DFT results

Compound	Space group	Case	Method	Remark	Result
CsCrTe2	R3m	-	DFT-LDA	-	hole effective mass (harmonic mean over directions) 0.257 m₀; maximum local spin moment 2.797 μ_B; magnetocrystalline anisotropy energy (MAE, easy axis positive) 0.066 meV atom⁻¹; magnetocrystalline anisotropy energy density (positive for an easy axis) 0.356 MJ/m³; orbital moment of the most magnetic element 0.049 μ_B
ScSiIO6	P312	-	WC	-	hole effective mass (harmonic mean over directions) 0.814 m₀
Ba5SrTi4O14	Amm2	at 3 GPa	GGA-PBEsol	doubtful	hole effective mass (harmonic mean over directions) 1.249 m₀
CO	Pnma	-	HSE06+D3	doubtful	hole effective mass (harmonic mean over directions) 5.400 m₀